| Compound | Space group | Method | Result |
|---|---|---|---|
| intermetallic Sn3CuAu2 | R-3c, #167 | SevenNet-l3i5 (machine-learned potential) | shear modulus (Hill average) 16.46 GPa; Young's modulus (Hill average) 46.01 GPa; elastic constant C11 90.95 GPa; elastic constant C12 66.92 GPa; elastic constant C13 61.43 GPa; elastic constant C33 114.5 GPa |
| strontium manganese lead silicide (Sr2Mn4PbSi3) | Amm2, #38 | PET-OMat-S (machine-learned potential) | shear modulus (Hill average) 36.25 GPa; Young's modulus (Hill average) 85.74 GPa; Poisson's ratio (Hill average) 0.183; longitudinal speed of sound in a polycrystal 3.996 km/s; transverse speed of sound in a polycrystal 2.490 km/s; elastic Debye temperature 303.5 K |